First-principles data

rev-vdW-DF2 run on interstitial B in the Mo(110) subsurface, areal boron concentration 1.8 nm⁻², lowest-energy configuration with the atom in the first 2.15 Å below the surface (remark: this method missed its lab check on pure metals) finished: solution energy of boron with respect to gaseous BH3 less 3/2 H2 (exothermic negative) = -0.34 eV, E − E(B on surface) = 0.61 eV
RPBE//rev-vdW-DF2 run on CHNH2* → NH2* + CH* on Si-terminated NbSi2(10-12) (remark: the surface itself rearranges) finished: E_TS − E_IS, with the adsorbed reactant as initial state = 0.89 eV
harmonic transition-state theory on optB88-vdW//rev-vdW-DF2 run on SiH4(ads) → SiH3(ads) + H(ads) on the Ru(10-11) surface (remark: the same calculation in rev-vdW-DF2 missed its lab check on barriers; a stray imaginary mode, so a lower structure may lie near; it probably has a faster way to split; no saddle was found on the path; further bonds break past the saddle) finished: 300 °C reverse rate constant per site at unit coverages, log10(k/s⁻¹) = 6.3, log10 of the reaction probability per incident gas molecule at 300 °C = 0.0
DD-RSH-CAM run on tetragonal rutile SnO2, Er at the Sn position finished: shortest Er–O separation, defect charge +1 = 2.08 Å, distance of the Er atom from the lattice site, charge +1 = 0.40 Å, shortest Er–O separation, defect charge 0 = 2.13 Å, distance of the Er atom from the lattice site, charge 0 = 0.17 Å, shortest Er–O separation, defect charge -1 = 2.20 Å, distance of the Er atom from the lattice site, charge -1 = 0.00 Å
LAK on r2SCAN geometries run on amorphous InGaZnO4, O atom (bonded to 2 In, 1 Ga and 1 Zn; 3.78 Å from the defect) at interstitial H (charge -1; as H on metal; nearest metals Zn at 1.8 Å, Ga at 1.8 Å, In at 2.1 Å, In at 2.7 Å and Zn at 3.1 Å) (remark: such values missed their lab check; a learned potential made the glass; usually not the lowest form at this charge) finished: ¹⁷O C_Q = -1.49 MHz
RPBE on r2SCAN geometries run on ScAl3 [#221], vacancy-assisted Cr migration, replacing aluminum, with an aluminum-site vacancy as its partner (remark: the same calculation in r2SCAN missed its lab check) finished: E_a for diffusion at constant c_v = 1.19 eV
DFT-HSE06 run on polar orthorhombic (Pca21) ZrO2 with Y on 6.25% of the cation sites, Ti on 3.12% of the cation sites and compensating vacancies on 1.56% of the O sites, stress-free, one quasi-random Zr29Y2TiO63 cell, single domain, axis 1 the long one and 3 along the polarization as counted from fluorite (remark: not checked against measurements; functionals disagree widely) finished: piezoelectric stress coefficient e33 = -2.66 C m⁻²
HSE06 on r2SCAN geometries run on a-In–Ga–Zn–O with cation ratio In:Ga:Zn = 2:2:1, O atom (bonded to 1 Ga and 2 Zn at 1.86 to 1.97 Å), melt-quench model no. 5, without defects (remark: such values missed their lab check; a learned potential made the glass) finished: ¹⁷O C_Q = 3.01 MHz
DFT-PBEsol run on AlV2C MAX phase [#194] finished: a-axis lattice constant = 2.878 Å, unit-cell edge length c = 13.0266 Å; vs measured: a = 2.91, c = 13.19 Å (MAX phase)
HISS run on +2 charged peroxide defect (self-trapped holes) in amorphous indium gallium zinc oxide (In:Ga:Zn = 1:4:1), on atoms within a few Å of an O site at the top of the valence band, originally bonded to Ga at 1.80 Å, In at 2.07 Å, Zn at 2.09 Å, Fermi level at the conduction band minimum, against the perfect film (remark: a learned potential made the glass; not checked against measurements, and a related check on crystals missed; one site in one model; includes a lasting rearrangement of the glass) finished: formation energy of the defect in the +2 charge state = 4.89 eV
ωB97M-V/SMD//B3LYP-D4 with 12 explicit outer waters run on aqueous [Au(NH3)3(H2O)]³⁺, square planar, singlet finished: total IAO charge on the outer water molecules = 0.66 e
DFT-HSE06 run on 2H-WS2, Gd at the W position (remark: a charge may not be stable; not checked against measurements) finished: lowest value of q among the stable charge states = -3 e
r2SCAN-D4//ωB97X-D3(BJ) run on gas-phase dissociative electron attachment e⁻ + SiI(NMe2) → Si(NMe2) + I⁻ (remark: not checked against measurements) finished: thermodynamic threshold (T = 0 K) = -0.01 eV
DFT-r2SCAN run on amorphous In2O3, In atom (bonded to 6 O; 3.69 Å from the defect) at interstitial H (charge -1; as a hydroxyl; nearest metals In at 2.7 Å, In at 2.9 Å, In at 2.9 Å, In at 3.0 Å and In at 3.2 Å) (remark: not checked against measurements; a learned potential made the glass; the structure isn't a minimum in HSE06; it may ionize in a larger cell; metals trap two of the electrons, and in HSE06 such forms are almost never as stable as charge +1; includes a lasting rearrangement of the glass; without the cell's charged background, about 0.2 eV higher per unit of positive charge; with the core hole its sign may differ) finished: initial-state In 1s core-level shift (CLS) from the mean In binding energy in the defect-free film = -0.47 eV, defect-induced initial-state shift in the In 1s binding energy of the same atom = -0.33 eV
RPBE//r2SCAN+rVV10 run on rearranged form of bare C54-TiSi2(001), after adsorbing 7.7 Cl per nm², 1.57 nm² supercell (remark: a rebuilt layer, which a real surface needn't reach) finished: work function (WF) = 5.33 eV, change in work function from the unmodified surface = 1.03 eV
r2SCAN + Boltzmann transport with a constant mean free path run on Ag2SrGe2 [#139], at the r2SCAN equilibrium geometry (remark: this method missed its lab check; a component's sign depends on the scattering that is assumed; the bands' parts of the mean Hall coefficient nearly cancel, so unequal scattering could change even its sign) finished: initial slope dρ_H/dB of the ordinary Hall resistivity for B ∥ a at 295 K (negative if electron-like) = 0.183 ×10⁻¹⁰ m³/C, weak-field ordinary Hall constant at 295 K for a c-axis field (positive if hole-like) = -0.624 ×10⁻¹⁰ m³/C, ordinary Hall coefficient R_0 in the weak-field limit at 295 K, averaged over directions (negative for electron-like carriers) = -0.086 ×10⁻¹⁰ m³/C
r2SCAN+rVV10 run on (2×1)-reconstructed Si(100) surface with each dimer capped by one OH and one H and all OH on the same side of the row, gain peak (mostly the antisymmetric deformation of CH3 bonded to C) in the infrared difference spectrum (after less before, reacting groups only, field normal to the surface, 20 cm-1 line width) of the step O-H* + Hf(NEtMe)4 → O-Hf(NEtMe)3* + HNEtMe, 1.2 nm² surface cell (remark: not checked against measurements; this method's intensities are noisy on Si and Ge, and weak ones by twofold or more; the product may have lower forms) finished: IR intensity gain per cell, expressed as a single line of equal peak height = 10 km/mol
ωB97M-V/SMD//B3LYP-D4 run on first transition state in the aqueous cleavage of the Si-O bond of Si(OH)3-OAl(OH)2(H2O) (a cluster model of a silicate of Al) by HF with H3O⁺, 3 further explicit waters, etchant at 1 mol/L, its parts already together, associative path; at this point: Si-F forms finished: Si(central)–O(leaving) Wiberg index = 0.78, q_IAO(central Si) = 1.91 e, leaving-oxygen IAO charge = -1.07 e, Wiberg bond index (WBI) for the incipient Si–F bond = 0.23
ωB97X-D3(BJ) run on gaseous Mo(CO)(N2)⁺, sextet, cation of: carbonyl(dinitrogen)molybdenum finished: stockholder (Hirshfeld) charge on Mo = 0.61 e, Hirshfeld charge on the CO ligand = 0.19 e, Hirshfeld charge on the dinitrogen ligand = 0.20 e, Hirshfeld spin population ρ_spin(Mo) = 4.64, Hirshfeld spin on the bound CO = 0.24, Hirshfeld spin population on the dinitrogen ligand = 0.12
a collision-limit estimate on CCSD(T)//PBE0-D3(BJ) run on the gas-phase reaction BCl → B + Cl (remark: not checked against measurements) finished: log10 of an upper bound on the high-pressure rate constant in s⁻¹ at 200 °C = -39.6, log10 of an upper bound on the high-pressure rate constant in s⁻¹ at 300 °C = -29.9, log10 of an upper bound on the high-pressure rate constant in s⁻¹ at 400 °C = -23.2
DFT-r2SCAN run on a-In–Ga–Zn–O with cation ratio In:Ga:Zn = 3:1:2, Zn atom (bonded to 5 O; 2.65 Å from the defect) at an O vacancy holding two H (charge +2; as one H on metal and a hydroxyl; the missing O was bonded to 2 In and 1 Ga; nearest metals In at 2.1 Å, In at 2.4 Å, Ga at 2.4 Å, Ga at 3.2 Å and Zn at 3.5 Å) (remark: not checked against measurements; a learned potential made the glass; without the cell's charged background, about 0.2 eV higher per unit of positive charge; with the core hole its sign may differ) finished: initial-state Zn 1s core-level shift (CLS) from the mean Zn binding energy in the defect-free film = 0.20 eV, defect-induced initial-state shift in the Zn 1s binding energy of the same atom = 0.17 eV
ωB97M-V//ωB97X-D3(BJ) run on gaseous TiF2Cl⁻, triplet, anion of: chlorodifluorotitanium (remark: the singlet is spin-contaminated, so the true gap may differ much; a ground state's spin is unsure) finished: E(singlet) − E(triplet) = 0.11 eV
harmonic transition-state theory on r2SCAN+rVV10//rev-vdW-DF2 run on the reaction Rh(CH2CHCH2)2(CH2CHCH)* → Rh(CH2CHCH2)2* + CH2CHCH* on Al/Rh-terminated RhAl(110) (remark: the same calculation in rev-vdW-DF2 missed its lab check on barriers) finished: log10 k_fwd (s⁻¹) at 200 °C = 10.5, log10 k_fwd (s⁻¹) at 300 °C = 11.2, log10 k_fwd (s⁻¹) at 400 °C = 11.6, 300 °C reverse rate constant per site at unit coverages, log10(k/s⁻¹) = 6.9
ωB97X-D3(BJ) run on gaseous AgI⁻, doublet, anion of: silver monoiodide finished: stockholder (Hirshfeld) charge on Ag = -0.39 e, stockholder (Hirshfeld) charge on I = -0.61 e, Hirshfeld spin population ρ_spin(Ag) = 0.90, Hirshfeld spin population ρ_spin(I) = 0.10